First-principles data

Q: What does DFT-r2SCAN give for CaNiIrGe<sub>2</sub> [No. 119]?
A: The energy width ΔE of the hyperbolic window is 0.00 eV and the mean interband ε″ (800–2500 nm) is 28.

Task: estimate the DFT-r2SCAN result for Rb2CdP2O7 [P21/c].
Answer: occupation n_4p per Rb atom 6.0, DOS-weighted average of E − E<sub>VBM</sub> over occupied Rb 4p states -8.53 eV, occupation n_4d per Cd atom 9.9, DOS-weighted average of E − E<sub>VBM</sub> over occupied Cd 4d states -5.99 eV, occupation n_3p per P atom 1.1 and DOS-weighted average of E − E<sub>VBM</sub> over occupied P 3p states -4.82 eV

Task: estimate the r2SCAN+rVV10 shifted to the HSE06 gap result for K<sub>4</sub>PtAs<sub>2</sub> [No. 166].
Answer: long-wavelength index of refraction 2.68, high-frequency dielectric constant 7.20, zero-frequency electronic birefringence Δn(0) 1.138, optical anisotropy Δn (589 nm) 0.874, photon energy hν at the 1 per micron onset of direct absorption 0.95 eV and calculated excess of the optical onset over the energy gap 0.15 eV

Task: estimate the r2SCAN+rVV10 result for LaBiTe [No. 129].
Answer: average volume per atom 32.5 A^3/atom

Q: What does DFT-r2SCAN give for YMnInS<sub>3</sub> [No. 63]?
A: The hydrostatic pressure coefficient of the energy gap is -95.2 meV/GPa, the calculated bandgap volume deformation potential α<sub>V</sub> is 2.48 eV, the calculated volume deformation potential of the minimum direct band gap is 2.06 eV, the d(log moment)/d(log volume) is 0.04 and the bulk modulus of elasticity is 26.0 GPa.

Q: What does DFT-r2SCAN give for ZrMnSi [No. 129]?
A: The highest spin moment in any atom-centred sphere is 3.12 μ_B.

Task: estimate the r2SCAN+rVV10 result for RbAgSbCl<sub>6</sub> [No. 149].
Answer: E above hull 91 meV atom⁻¹, crystal binding energy relative to isolated atoms 2.81 eV/atom, crystal density 3.10 g/cc and E<sub>form</sub> (SOC) -1.173 eV/atom

Task: estimate the DFT-r2SCAN result for Rb<sub>2</sub>GaB<sub>5</sub>O<sub>10</sub>·4H<sub>2</sub>O [No. 20].
Answer: occupation n_4p per Rb atom 6.0, DOS-weighted average of E − E<sub>VBM</sub> over occupied Rb 4p states -7.72 eV, occupation n_4s per Ga atom 0.5, DOS-weighted average of E − E<sub>VBM</sub> over occupied Ga 4s states -6.11 eV, occupation n_4p per Ga atom 0.8 and DOS-weighted average of E − E<sub>VBM</sub> over occupied Ga 4p states -3.59 eV